DFT results

Zr2Pd2GaSb (I-42d, tetragonal) by r2SCAN → largest thickness-shear coupling k² 0.7 %, maximum e31,f 0.31 C/m2, maximum harvesting FOM (e31,f)²/(ε_0ε_r) 0.48 GPa
HgC12N6H8Br2 (P-1, triclinic) by r2SCAN + SOC (remark: The undoped crystal's own electrons and holes change the coefficient by 10 μV/K or more up to 10¹⁸ per cm³ at 900 K, and the second set's often at heavier doping and lower temperature too. Those values hang on the gap, and on giving electrons and holes the same relaxation time. r2SCAN usually makes a gap too narrow. HSE06 gives these bands a gap of 2.51 eV) → intrinsic conductivity per unit relaxation time (σ/τ) along the best-conducting principal axis at T = 900 K 0.0050 ×10¹⁸ per Ω m s, undoped electrical conductivity over relaxation time along the second principal axis at 900 K 0.0014 ×10¹⁸ per Ω m s, undoped σ/τ along the least conducting axis at 900 K 0.00080 ×10¹⁸ per Ω m s
Ca2ZnBi2 (Cmc2_1, orthorhombic) by HSE06 + SOC → σc/τ (undoped, 300 K) 4.0 ×10¹⁸ per Ω m s, σc/τ (undoped, 600 K) 5.0 ×10¹⁸ per Ω m s, σc/τ (undoped, 900 K) 6.4 ×10¹⁸ per Ω m s
Sr2AuBi (Fm-3m, cubic) by r2SCAN+rVV10 and r2SCAN → mean longitudinal optical phonon energy 15 meV
MgP4 (P2_1/c, monoclinic), negative charge carriers (e⁻) by HSE06 + SOC → thermoelectric power at 900 K and a carrier density of 1e+18 cm⁻³ -612 μV K⁻¹, thermoelectric power at 900 K and a carrier density of 1e+19 cm⁻³ -419 μV K⁻¹, thermoelectric power at 900 K and a carrier density of 1e+20 cm⁻³ -227 μV K⁻¹, thermoelectric power at 900 K and a carrier density of 1e+21 cm⁻³ -66 μV K⁻¹
Bi12GeO20 (I23) by r2SCAN → position of the strongest infrared absorption band 302 cm-1, band strength A of the most intense IR absorption 7939 km/mol, total integrated IR intensity 33873 km/mol, frequency of the highest polar LO mode 687 cm-1
ordered Ba2Ge0.5Si0.5S4 (Pmc2_1, orthorhombic) by r2SCAN+rVV10 and r2SCAN (remark: signs depend on the cell's orientation) → piezoelectric strain tensor component d15 -0.3 pC/N, piezoelectric strain tensor component d24 4.5 pC/N, piezoelectric strain tensor component d31 0.1 pC/N, piezoelectric strain tensor component d32 -1.5 pC/N, piezoelectric strain tensor component d33 1.0 pC/N
BaLu6Ge7O24 (P2_1/m, monoclinic) by r2SCAN → distance to the convex hull 13 meV/atom, cohesive energy of the solid 6.02 eV per atom, D_calc 6.59 g/cm^3
BaP3 (C2/m), holes by r2SCAN + SOC (remark: The undoped crystal's own electrons and holes change the coefficient by 10 μV/K or more up to 10¹⁸ per cm³ at 600 K and up to 10¹⁹ at 900 K, and the second set's often at heavier doping and lower temperature too. Those values, of which some even have their sign reversed, hang on the gap, and on giving electrons and holes the same relaxation time. r2SCAN usually makes a gap too narrow. HSE06 gives these bands a gap of 1.16 eV) → thermoelectric power at 900 K and a carrier density of 1e+18 cm⁻³ -123 μV K⁻¹, thermoelectric power at 900 K and a carrier density of 1e+19 cm⁻³ 467 μV K⁻¹, thermoelectric power at 900 K and a carrier density of 1e+20 cm⁻³ 366 μV K⁻¹, thermoelectric power at 900 K and a carrier density of 1e+21 cm⁻³ 176 μV K⁻¹
D022 VNi3 (I4/mmm) by r2SCAN → temperature coefficient of resistivity at 300 K 0.39 % per K, volume resistivity at 77 K 1.3 uOhm cm, electrical resistivity ρ at 300 K of a 8 nm wire oriented along the most favourable of the three axes 27 uOhm cm, current-weighted carrier mean free path ℓ (300 K) 9.6 nm, Drude relaxation time at 300 K 24 fs, Wiedemann–Franz estimate of κe at T = 300 K 54 W/m-K
rock-salt CsF (Fm-3m, cubic) by r2SCAN → per-axis rms displacement of Cs atoms from equilibrium at 0 K 0.049 Å, per-axis rms displacement of F atoms from equilibrium at 0 K 0.081 Å
enargite-type Cu3SbS4, T = 300 K by r2SCAN → median mean free path Λ of thermal energy carriers 98 nm, median group velocity of heat-carrying phonons 2.3 km/s, median lifetime of heat-carrying phonons 39 ps